Calculated properties

CeHfAsO₆ (P312, No. 149) was studied in r²SCAN (remark: the magnetic order is undecided), where its max. atomic moment equals 0.96 μB, its saturation magnetic polarisation Js equals 0.10 T and its energy of the lowest non-ferromagnetic order relative to the ferromagnetic state equals 0.0 meV per magnetic atom.
Within HSE, SnGeO₄ (Cmmm, No. 65) is found to have a theoretical band gap of 3.06 eV.
Ag₂Hg (Immm, No. 71) was studied in r²SCAN, where its ρ_calc equals 12.31 g/cm^3, its energy above the convex hull of competing phases equals 29 meV per atom, its atomization energy per atom equals 2.04 eV/atom and its DOS at the Fermi level equals 0.29 per eV per atom.
Within HSE, Ag₂Al₂Te₃S (C2, No. 5) is found to have a theoretical minimum direct energy gap of 2.16 eV.
Within AMSET without the carriers' screening of phonons (r²SCAN's bands fitted to HSE06's, with spin-orbit coupling), Sr₄BiAsO (I4mm, No. 107) is found to have an electron mobility at 600 K (AMSET) of 24 cm² V⁻¹ s⁻¹, a peak n-type thermoelectric power factor S²σ at 600 K from AMSET of 3.3 μW/(cm K²), an AMSET-predicted Seebeck coefficient α at 600 K for 10¹⁹ cm⁻³ electron doping of -251 uV/K, a maximum figure of merit zT under electron doping at 600 K using an assumed lattice thermal conductivity of 0.15, an electron drift mobility along the second-best axis at T = 600 K from AMSET of 32 cm² V⁻¹ s⁻¹ and a polar optical phonon scattering rate of electrons in the pure crystal at 600 K of 220.2 per ps.
FeGa₂Al (P4₂/mnm, No. 136) was studied in r²SCAN, where its V/N equals 15.4 Å3/atom.
TaFeAs (F4̄3m, No. 216) (temperature: 300) was studied in Boltzmann equation in PET-MAD, on a structure that the potential relaxed and DFT didn't, where its wave-like tunneling fraction of κL at 300 K from the Boltzmann transport equation with a machine learning potential equals 0.00 %, its relative contribution of four-phonon processes to the scattering of heat-carrying modes at 300 K, from the Boltzmann transport equation with a machine-learned potential equals 3.0 %, its mean free path above which phonons carry half of the heat at 300 K (Boltzmann transport, machine-learned potential) equals 92.3 nm, its κL along a at 300 K (MLIP, BTE) equals 23.18 W/m·K, its lattice thermal conductivity κb at 300 K from BTE calculations with an ML potential equals 23.18 W/m·K and its MLIP-based BTE lattice thermal conductivity along c at 300 K equals 23.18 W/m·K.
CsZnInTe₃ (P4₁2₁2, No. 92) (temperature: 300) was studied in Boltzmann equation in PET-MAD, on a structure that the potential relaxed and DFT didn't, where its average lattice thermal conductivity at 300 K from the Boltzmann transport equation with a machine-learned potential equals 0.85 W/m·K, its largest eigenvalue of the κl tensor at 300 K (MLIP + BTE) equals 1.20 W/m·K, its lowest principal lattice thermal conductivity (LTC) at 300 K from a phonon BTE calculation with a machine learning potential (MLP) equals 0.67 W/m·K, its κL,max/κL,min at 300 K (MLIP, BTE) equals 1.80, its mean phonon thermal conductivity κph at 300 K for isotopically pure material (Boltzmann transport, machine-learned force field) equals 0.85 W/m·K and its avg. phonon linewidth/frequency (300 K, BTE, ML potential) equals 1.82 %.